{"formula": "Sn₃Ge₆Se₂S₄Te₃", "sg": "Cm", "xc": "DFT-HSE06", "remark": "doubtful: it includes the strain energy of another functional's geometry", "energy of mixing from SnGe2Se2Te and SnGe2S2Te in the P3m1 structure [meV/atom]": 1.676}
{"formula": "Sn₃Ge₆SeS₅Te₃", "sg": "P31m", "xc": "DFT (LDA)", "remark": "doubtful: it includes the strain energy of another functional's geometry", "energy of mixing from SnGe2Se2Te and SnGe2S2Te in the P3m1 structure [meV/atom]": 0.034}